Computed values

With B2GP-PLYP-D3(BJ)//ωB97X-D3(BJ), we obtain for the gas-phase dissociation TeOCl → TeO + Cl (remark: not checked against measurements) a bond dissociation energy at 0 K of 2.40 eV.
With B2GP-PLYP-D3(BJ)//ωB97X-D3(BJ), we obtain for the gas-phase dissociation Sr(O2CH)2 → Sr(O2CH) + O2CH (remark: not checked against measurements) a bond dissociation energy at 0 K of 5.78 eV.
Calculations on the removal of one fluorine atom from an isolated WF$_2$Cl$_3$ molecule to leave WFCl$_3$ with CCSD(T)//ωB97X-D3(BJ) (remark: not checked against measurements) yield a bond dissociation energy at 0 K of 4.57 eV.
With B2GP-PLYP-D3(BJ)//ωB97X-D3(BJ), we obtain for the removal of one hydrogen atom from an isolated InHI molecule to leave InI (remark: not checked against measurements) a bond dissociation energy at 0 K of 0.71 eV.
With B2GP-PLYP-D3(BJ)//ωB97X-D3(BJ), we obtain for the gas-phase dissociation MnOF → MnO + F (remark: not checked against measurements) a bond dissociation energy at 0 K of 5.07 eV.
With B2GP-PLYP-D3(BJ)//ωB97X-D3(BJ), we obtain for the gas-phase dissociation SiH2F(NsBu2) → SiH2(NsBu2) + F (remark: not checked against measurements) a bond dissociation energy at 0 K of 6.62 eV.
Calculations on the gas-phase dissociation GaH2(NMe3) → GaH2 + NMe3 with CCSD(T)//ωB97X-D3(BJ) (remark: not checked against measurements) yield a bond dissociation energy at 0 K of 1.01 eV.
Calculations on the gas-phase dissociation n-C3F7OCH3 → CF3CF2CF2OCH2 + H (parent molecule: heptafluoropropyl methyl ether) with PBE0-D3(BJ)//ωB97X-D3(BJ) (remark: not checked against measurements) yield a bond dissociation energy at 0 K of 4.13 eV.
With PBE0-D3(BJ)//ωB97X-D3(BJ), we obtain for the gas-phase dissociation RhMe(CO)2 → Rh(CO)2 + CH3 (remark: not checked against measurements) a bond dissociation energy at 0 K of 2.21 eV.
Calculations on the removal of one oxygen atom from an isolated GeOI molecule to leave GeI with PBE0-D3(BJ)//ωB97X-D3(BJ) (remark: not checked against measurements) yield a bond dissociation energy at 0 K of 4.06 eV.
Calculations on the reaction AlBr(g) → Al(g) + Br(g) with r²SCAN-D4//ωB97X-D3(BJ) (remark: not checked against measurements) yield a bond dissociation energy at 0 K of 4.49 eV.
Calculations on the gas-phase dissociation SiH2(SMe2) → SiH(SMe2) + H with CCSD(T)//ωB97X-D3(BJ) (remark: not checked against measurements) yield a bond dissociation energy at 0 K of 3.24 eV.
Calculations on the gas-phase dissociation SnMe3(NCO) → SnMe3 + NCO with PBE0-D3(BJ)//ωB97X-D3(BJ) (remark: not checked against measurements) yield a bond dissociation energy at 0 K of 4.13 eV.
With PBE0-D3(BJ)//ωB97X-D3(BJ), we obtain for the removal of one fluorine atom from an isolated TaF$_5$(NH$_3$) molecule to leave TaF$_4$(NH$_3$) (remark: not checked against measurements) a bond dissociation energy at 0 K of 6.19 eV.
With r²SCAN-D4//ωB97X-D3(BJ), we obtain for the reaction CoO(g) → Co(g) + O(g) (remark: not checked against measurements) a bond dissociation energy at 0 K of 4.50 eV.
With B2GP-PLYP-D3(BJ)//ωB97X-D3(BJ), we obtain for the dissociation of gaseous (GaBr$_3$)2 into its monomers (remark: not checked against measurements) a bond dissociation energy at 0 K of 1.05 eV.
Calculations on the removal of one hydrogen atom from an isolated SiHBr$_2$I molecule to leave SiBr$_2$I with PBE0-D3(BJ)//ωB97X-D3(BJ) (remark: not checked against measurements) yield a bond dissociation energy at 0 K of 3.45 eV.
With B2GP-PLYP-D3(BJ)//ωB97X-D3(BJ), we obtain for the gas-phase dissociation CuCp(py) → Cu(py) + Cp (py: pyridine) (remark: not checked against measurements) a bond dissociation energy at 0 K of 3.44 eV.
Calculations on the removal of one iodine atom from an isolated RuI$_4$ molecule to leave RuI$_3$ with ωB97M-V//ωB97X-D3(BJ) (remark: not checked against measurements; includes a large, rough spin-orbit shift) yield a bond dissociation energy at 0 K of 1.49 eV.
With B2GP-PLYP-D3(BJ)//ωB97X-D3(BJ), we obtain for the gas-phase dissociation SnMe2(OMe) → SnMe(OMe) + CH3 (remark: not checked against measurements) a bond dissociation energy at 0 K of 1.14 eV.
Calculations on the gas-phase dissociation GaH2Et → GaHEt + H with PBE0-D3(BJ)//ωB97X-D3(BJ) (remark: not checked against measurements) yield a bond dissociation energy at 0 K of 3.26 eV.
With PBE0-D3(BJ)//ωB97X-D3(BJ), we obtain for the gas-phase dissociation Mo(NtBu)2H → Mo(NtBu)2 + H (remark: not checked against measurements; a ground state's spin is unsure) a bond dissociation energy at 0 K of 3.01 eV.
With PBE0-D3(BJ)//ωB97X-D3(BJ), we obtain for the removal of one hydrogen atom from an isolated AlHFCl molecule to leave AlFCl (remark: not checked against measurements) a bond dissociation energy at 0 K of 3.39 eV.
With ωB97M-V//ωB97X-D3(BJ), we obtain for the gas-phase dissociation RhMe(CO)4 → Rh(CO)4 + CH3 (remark: not checked against measurements) a bond dissociation energy at 0 K of 2.04 eV.